Simulation summary

YMoPb intermetallic (P4/nmm) by rMS-RPBEl -> average volume per atom 23.2 Å³ per atom
AlAgSiTe$_2$Se$_2$ (C2) by GGA-PBEsol -> average volume per atom 26.8 Å³ per atom
MnNiCu intermetallic (I4mm) by GGA-PBEsol -> average volume per atom 11.5 Å³ per atom
Bi$_2$S$_2$Se (R3m) by r²SCAN+rVV10 -> average volume per atom 27.1 Å³ per atom
ordered In$_{0.25}$Al$_{0.75}$As$_{0.75}$Sb$_{0.25}$ (P3m1) by LDA -> average volume per atom 25.4 Å³ per atom
Ag$_3$HF$_2$ (P-3m1) by rev-vdW-DF2 -> average volume per atom 13.1 Å³ per atom
tantalum vanadium boride (TaVB$_4$) (P6/mmm), (1,1) superlattice by r²SCAN -> average volume per atom 8.5 Å³ per atom
SnGe2SiO8 (Immm) by r²SCAN -> average volume per atom 9.7 Å³ per atom
ordered HgGeP1.5As0.5 (No. 5) by HSEsol -> average volume per atom 22.3 Å³ per atom
calcium nickel silver silicide (CaNiAgSi$_2$) (F222) by r²SCAN -> average volume per atom 17.0 Å³ per atom
CuRh2 (P-3m1) by PET-OMat-S (machine-learned potential) -> average volume per atom 13.5 Å³ per atom
AuK$_4$HCl$_2$ (P2/m) by r²SCAN+D3(BJ)-ATM -> average volume per atom 30.6 Å³ per atom
Al3GaC2O2 (Fmm2), -1.6% uniaxial strain along [010] by PET-OMAD-S (machine-learned potential) -> average volume per atom 11.3 Å³ per atom
A15 Mo3Sn (Pm-3n) by r²SCAN -> average volume per atom 16.5 Å³ per atom
WRu$_3$ intermetallic (P6$_3$/mmc) by HSE -> average volume per atom 13.8 Å³ per atom
beryllium cadmium selenide (BeCdSe$_2$) (Cm), (010)-plane biaxial strain: -1.5% by r²SCAN -> average volume per atom 21.9 Å³ per atom
tungsten ruthenium silicide (WRu$_2$Si) (P4/mmm) by SCAN+rVV10 -> average volume per atom 13.3 Å³ per atom
Ta5Al (Cmmm) by HSE -> average volume per atom 17.7 Å³ per atom
ZnIrF6 (R-3) by HSE -> average volume per atom 13.2 Å³ per atom
CdPtNiPb intermetallic (F-43m) by SevenNet-0 (machine-learned potential) -> average volume per atom 18.1 Å³ per atom
V5Pt (Cmmm) by r²SCAN -> average volume per atom 13.5 Å³ per atom
magnesium zinc oxide (Mg$_2$ZnO$_3$) (Cmc2$_1$) by rigid-ion Morse (force field) -> average volume per atom 11.9 Å³ per atom
ZnIn2SnN4 (Pmm2) by vdW-DF2 -> average volume per atom 16.1 Å³ per atom
AlGaZnS$_2$O$_2$ (C2), (001)-plane biaxial strain: -1% by B1WC -> average volume per atom 15.9 Å³ per atom